Compound; System; Functional; Remark; Energy change on moving Be from the film's middle to the site, negative if favorable [eV per Be]
slab model of the monoclinic HfO₂ (1̄11) surface (P21/c, free-standing, 6 cation layers); bare, doped with 1 Be for Hf and 1 O vacancy per 44 Å² cell, dopants in the second cation layer; one-shot HSE06 on r2SCAN+rVV10 orbitals and geometries; "the same calculation in r2SCAN+rVV10 missed its lab check; includes a move of the O vacancy to the surface"; -0.444
a free-standing (001) film of 6 cation layers cut from monoclinic (P21/c) ZrO2; 2×1 cell, bare, doped with 1 Be for Zr and 1 O vacancy per 54 Å² cell, dopants in the outermost cation layer; PBEsol on r2SCAN+rVV10 geometries; "the same calculation in r2SCAN+rVV10 missed its lab check; the doped film is only metastable with the dopants in the middle"; -1.695